First-principles data

When one Ar atom in a-SiO₂ (normal density, bond-switching model) (single-cell bottleneck in a ring containing 7 silicon and 7 oxygen atoms, center-to-nearest-atom distance 2.33 Å in the pristine glass, closest approach 2.62 Å between Ar and O) is calculated with r²SCAN+rVV10 (remark: this method missed its lab check on average over such films; the glass is a bond-switching model), the barrier to permeation (highest point of the easiest path through the glass, relative to the free gas) is 0.93 eV, the barrier to diffusion (highest point of the easiest path through the glass, relative to the lowest site) is 1.10 eV and the zero-point correction to the barrier to permeation is 0.03 eV.